Calculated properties

PET-OMat-S (machine-learned potential) gives Ru2Ni3PtAl6 (Cm, No. 8) a Hill-averaged shear modulus G_H of 74.25 GPa, a modulus of elasticity (Hill average) of 195.1 GPa, a highest phonon frequency at q = 0 for the cell used in the calculation of 373.7 cm^-1, a formation energy referenced to the Cmmm phases of RuNi2Al3 and RuPt2Al3 of 3.158 meV atom⁻¹, a Hill-averaged Poisson ratio of 0.314 and a longitudinal wave velocity of the polycrystalline aggregate of 5.911 km/s.
LDA predicts that the GeSi3 (11-20) surface (P3m1, No. 156) (3.9 Å film, hydrogen-capped) has a calculated minimum direct energy gap of 3.111 eV.
EAM (force field) predicts that Fe2CoCu (Pmmm, No. 47) has a Hill-averaged shear modulus G_H of 40.45 GPa and a modulus of elasticity (Hill average) of 110.1 GPa.
PBE gives Fe2Si (Fmmm) a calculated E_g of 0.0 eV.
r2SCAN predicts that BaSrZrMnO6 (Pmmm) (remark: not the ground state; doubtful: it includes the strain energy of another functional's geometry) has a heat of formation of -3.1 eV/atom.
PBEsol gives Bi substituting for Se (site 3 of 5) in a sheet of Sn3SSe5 (1 in 15) a lattice constant a of 3.779 Å, a b of 19.66 Å, a distance between the outermost atomic planes of 3.657 Å, a ⟨d⟩ from the doped site to its 3 NNs of 2.968 Å and a per-atom area change ΔA/A_0 of 0.023 %.
LDA predicts that Ge substituting for Si in Fe3Si (Fm-3m) (1 in 8) has a lattice constant a of 5.482 Å, a ⟨d⟩ from the doped site to its 8 NNs of 2.403 Å and an atomic volume change ΔΩ/Ω_0 of 0.673 %.
r2SCAN gives the RuCoNiCu (1 0 0) surface (I-4m2, No. 119) (7.1 Å film) an E_vac − E_F of 5.0 eV.
r²SCAN+rVV10 predicts that the Al2Cu (0 0 1) surface (C2/m, No. 12) (9.0 Å film) (remark: doubtful: it includes the strain energy of another functional's geometry) has a surface formation energy of 1.0 J/m².
r²SCAN+rVV10 predicts that the rutile-type ruthenium dioxide (0 0 1) surface (4.6 Å film) (remark: doubtful: it includes the strain energy of another functional's geometry) has a surface formation energy of 2.5 J/m².
CHGNet 0.3.0 (machine-learned potential) gives ScLaBiFeO6 (R3, No. 146) (remark: not the ground state) an incompressibility of 99 GPa.
PBE gives the Pt2GeSi (1 0 0) surface (Pmn21, No. 31) (7.3 Å film) an avg. NN distance r_NN of 2.426 Å, a vertical distance between the film's topmost and bottommost nuclei of 5.891 Å and a minimum nearest-neighbour distance of 2.364 Å.
PBE predicts that the (001) surface of HfSnO4 (P21/c) (8.1 Å film) has a valence band maximum below the vacuum level of 6.5 eV.
PBEsol gives the (110) surface of RuNiAl2 (P4/mmm) (8.4 Å film) a surface formation energy of 2.2 J/m².
PBEsol gives a neutral Zn vacancy (site 5 of 5) in MgZn5O6 (P3m1) (36-atom cell, from the pure elements) a formation enthalpy of 5.5 eV.
PBEsol predicts that TaNbN2 (Pmm2, No. 25) has a heat of formation of -1.4 eV/atom.
r2SCAN predicts that the Mg4ZnO5 (1 0 0) surface (C2/m, No. 12) (8.6 Å film) has a conduction band minimum below the vacuum level of 4.0 eV.
MACE-MPA-0 (machine-learned potential) predicts that selenium substituting for bromine (Se_{Br}) (13-fold site) in phosgenite-type Pb2CO3Br2 (1 in 8) has a ΔE_sub of 1.7 eV.
r2SCAN predicts that the (11-20) surface of MoSiC2 (P3m1) (7.8 Å film) has a DOS within ~0.2 eV of E_F of 0.444 states/eV per atom.
PBE predicts that the (010) surface of monoclinic HfO2 (P21/c) (10.4 Å film) has a surface formation energy of 2.4 J/m².
PBEsol gives NbV (Pm-3m, No. 221) a ρ_calc of 7.822 g cm⁻³, an avg. NN distance r_NN of 2.707 Å, a lattice constant a of 3.126 Å, a mean interatomic distance between vanadium and its 8 nearest neighbouring atoms of 2.707 Å and a mean interatomic distance between niobium and its 8 nearest neighbouring atoms of 2.707 Å.
PBE predicts that the Li3In (1 1 0) surface (Fm-3m, No. 225) (4.7 Å film) has a surface formation energy of 0.6 J/m².
HSE06@PBE predicts that zhangpeishanite (BaFCl) has a calculated E_g of 6.9 eV.
PBEsol gives the neutral vacancy (V_{Mg}) in magnesium (Fm-3m, No. 225) (36-atom cell) a DOS within ~0.4 eV of E_F of 0.467 states/eV per atom.